{"compound": "gas-phase bond fission of TaCl₄(NSi₂H₆) yielding TaCl₃(NSi₂H₆) + Cl", "method": "PBE0-D3(BJ)//ωB97X-D3(BJ)", "remark": "not checked against measurements", "bond strength (BDE, 0 K) [eV]": 3.86}
{"compound": "fragmentation of RhO into rhodium and oxygen atoms in the vapor phase", "method": "CCSD(T)//ωB97X-D3(BJ)", "remark": "not checked against measurements; some of this molecule's thresholds have a large triples correction; a ground state's spin is unsure; an atom's spin-orbit lowering may be too small", "bond strength (BDE, 0 K) [eV]": 4.11}
{"compound": "the gas-phase dissociation Sn(CH2tBu)Cl3 → Sn(CH2tBu)Cl2 + Cl", "method": "ωB97M-V//ωB97X-D3(BJ)", "remark": "not checked against measurements", "bond strength (BDE, 0 K) [eV]": 3.77}
{"compound": "gas-phase dissociation SiH3(dmp) → SiH3 + dmp", "system": "dmp: 3-dimethylaminopropyl", "method": "CCSD(T)//ωB97X-D3(BJ)", "remark": "not checked against measurements", "bond strength (BDE, 0 K) [eV]": 3.66}
{"compound": "gas-phase dissociation GeH2(NCMe) → GeH(NCMe) + H", "system": "NCMe: acetonitrile", "method": "ωB97M-V//ωB97X-D3(BJ)", "remark": "not checked against measurements", "bond strength (BDE, 0 K) [eV]": 2.93}
{"compound": "gas-phase dissociation GeF4(py) → GeF3(py) + F", "system": "py: pyridine", "method": "B2GP-PLYP-D3(BJ)//ωB97X-D3(BJ)", "remark": "not checked against measurements", "bond strength (BDE, 0 K) [eV]": 5.41}
{"compound": "gas-phase dissociation CoH(chd) → CoH + chd", "system": "chd: 1,3-cyclohexadiene", "method": "B2GP-PLYP-D3(BJ)//ωB97X-D3(BJ)", "remark": "not checked against measurements; spin-contaminated; an electronic state is unsure", "bond strength (BDE, 0 K) [eV]": 1.83}
{"compound": "gas-phase dissociation Cu(OiPr) → Cu + OiPr", "method": "ωB97M-V//ωB97X-D3(BJ)", "remark": "not checked against measurements", "bond strength (BDE, 0 K) [eV]": 2.63}